Simulation summary

[r2SCAN on r2SCAN+rVV10 geometries] (111) facet of In2O3 in the bixbyite structure, hydroxylated to 3.4 bridging OH per nm², surface O atom (bonded to H and 3 In; 0.9 Å below the adsorbate-free surface's top heavy atom) beside reacted HBr (split into Br (on In) and H (on O)), areal coverage of 0.56 per square nanometer (remark: other products may be lower): ground-state QTAIM charge of O = -1.32 e, QTAIM charge of O in the presence of the core hole, including the hole's charge = -0.89 e
[r2SCAN meta-GGA] bixbyite O3Y2, defect pair of germanium incorporated on the yttrium sublattice and germanium incorporated on the yttrium sublattice, charge 0, on the Y site with 6 O at 2.25 to 2.33 Å and the Y site with 6 O at 2.28 Å, atom: O with 1 Ge at 1.77 Å and 2 Y at 2.38 to 2.47 Å, 1.8 Å from the defect: O Bader charge q (ground state) = -1.36 e, Bader charge difference Δq of O (defective minus pristine crystal) = 0.11 e
[r2SCAN on r2SCAN+rVV10 geometries] monoclinic ZrO2(-111) hydroxylated to 4.5 bridged OH groups/nm², O atom (bonded to C and Hf, and to Zr of the surface) of intact adsorbed Hf(MeCp)2Me(OMe), areal coverage of 0.75 per square nanometer: ground-state QTAIM charge of O = -1.24 e, QTAIM charge of O in the presence of the core hole, including the hole's charge = -0.74 e, gain in QTAIM electron population of the adsorbate due to the core hole (exaggerates the charge transfer) = 0.17
[r2SCAN meta-GGA] CoSi2 (Fm-3m, #225), decohesion at a (111) layer of interstitial oxygen atoms, fluorite type, O at 2.05 per nm² (1 per 4 in-plane primitive cells), neutral, cleavage between atomic planes 1.53 Å apart, Si-outermost on each side, O already in the bulk prior to cleaving: Bader charge on O = -1.65 e, minimum O-Si distance = 1.656 Å, dilation normal to the plane of the sheet = 0.08 Å
[r2SCAN meta-GGA] HfO4Zr (Pc, #7), defect pair of scandium incorporated on the hafnium sublattice and interstitial hydrogen, polar orthorhombic phase, Hf and Zr in alternate (001) planes, charge -2, atom: O with 2 Zr at 2.10 to 2.40 Å, 1 Sc at 2.14 Å, 1 Hf at 2.22 Å and 3 O at 2.49 to 2.55 Å, 2.1 Å from the defect: O Bader charge q (ground state) = -1.34 e, Bader charge difference Δq of O (defective minus pristine crystal) = -0.02 e
[r2SCAN on r2SCAN+rVV10 geometries] amino-functionalized (001) facet of monoclinic-phase HfO2, carrying 3.8 NH2 bridges and 3.8 OH bridges per nm², surface O atom (bonded to H and 2 Hf; accepting an H bond from O, donating an H bond to O; 0.4 Å below the adsorbate-free surface's top heavy atom) beside reacted hexafluoroacetylacetone (enol) (split into C5HF6O2 (on Hf) and H (on O)), areal coverage of 0.95 per square nanometer (remark: the surface is metastable, as it has a lower form; other products may be lower): ground-state QTAIM charge of O = -1.36 e, QTAIM charge of O in the presence of the core hole, including the hole's charge = -0.85 e
[r2SCAN meta-GGA] monoclinic Ga2O3, defect pair of beryllium incorporated on the gallium sublattice and interstitial hydrogen, defect charge 0, Ga site with CN = 4, host d(Ga–O) = 1.84–1.87 Å: Bader charge of one O atom 1.1 Å from the defect center = -1.36 e, Bader charge of one O atom 1.9 Å from the defect center = -1.43 e, average Bader charge of 2 O atoms 2.3 Å from the defect center = -1.41 e, average Bader charge of 2 O atoms 2.7 Å from the defect center = -1.31 e, Bader charge of one Ga atom 2.8 Å from the defect center = 1.99 e, average Bader charge of 2 Ga atoms 2.9 Å from the defect center = 1.99 e
[r2SCAN on r2SCAN+rVV10 geometries] fluorinated wurtzite ZnO(0001), with 5.6 bridging F per nm², O atom (in C2H3O2; bonded to C, and to Zn of the surface; one of 2 alike) of reacted acetic acid (split into C2H3O2 (on Zn) and H (on F)), coverage 0.92 per nm² (remark: the slab has an unscreened polarization field; other products may be lower): ground-state QTAIM charge of O = -1.28 e, QTAIM charge of O in the presence of the core hole, including the hole's charge = -0.75 e, gain in QTAIM electron population of the adsorbate due to the core hole (exaggerates the charge transfer) = 0.22, initial-state O 1s CLS range over like atoms (max − min) = 0.12 eV
[r2SCAN on r2SCAN+rVV10 geometries] hydroxyl-terminated alpha-Al2O3(0001) with 5.1 terminal and 5.1 bridging OH groups per square nanometer, surface O atom (bonded to 2 H and Al; donating an H bond to O; 0.1 Å below the adsorbate-free surface's top heavy atom) beside intact adsorbed aniline, areal coverage of 0.73 per square nanometer (remark: at best metastable, as a reacted form is lower; a bond of the surface opens): ground-state QTAIM charge of O = -1.39 e, QTAIM charge of O in the presence of the core hole, including the hole's charge = -0.92 e
[r2SCAN meta-GGA] α-quartz O2Si, defect pair of tin incorporated on the silicon sublattice and interstitial sodium, charge +1, atom: O with 1 Si at 1.63 Å, 1 Sn at 1.94 Å and 1 Na at 2.36 Å, 1.9 Å from the defect: O Bader charge q (ground state) = -1.47 e, Bader charge difference Δq of O (defective minus pristine crystal) = 0.16 e
[r2SCAN on r2SCAN+rVV10 geometries] La2O3(0001) (hexagonal, hydroxylated, 10.0 OH/nm²), O atom (in C3H8AlO2; bonded to C and Al; accepting 2 H bonds from O) of the adsorbed product of the step O-AlMe(OiPr)* + H2O → O-Al(OH)(OiPr)* + CH4 (earlier: AlMe2(OiPr) monomer binds at O-H and loses Me as CH4), areal coverage of 0.83 per square nanometer (remark: one of several forms of this termination; the surface is metastable, as it has a lower form; the product may have lower forms; a little less sure, as it converged slowly): QTAIM charge of O in the presence of the core hole, including the hole's charge = -0.79 e, gain in QTAIM electron population of the adsorbate due to the core hole (exaggerates the charge transfer) = 0.14
[r2SCAN on r2SCAN+rVV10 geometries] a-Si3N4 with 4.3 NH2/nm² and 4.3 NH/nm², O atom (in a molecule with no bond to the surface; bonded to H and C; accepting an H bond from N, donating an H bond to N) of intact adsorbed acetic acid, areal coverage of 0.86 per square nanometer (remark: one small patch, and a learned potential made the glass; the surface is metastable, as it has a lower form): ground-state QTAIM charge of O = -1.28 e, QTAIM charge of O in the presence of the core hole, including the hole's charge = -0.75 e, gain in QTAIM electron population of the adsorbate due to the core hole (exaggerates the charge transfer) = 0.17
[r2SCAN meta-GGA] O4SiZr (I4_1/amd, #141), defect pair of phosphorus incorporated on the silicon sublattice and a zirconium vacancy defect, charge -3, atom: O with 1 P at 1.50 Å and 1 Zr at 2.10 Å, 1.5 Å from the defect: O Bader charge q (ground state) = -1.47 e, Bader charge difference Δq of O (defective minus pristine crystal) = 0.01 e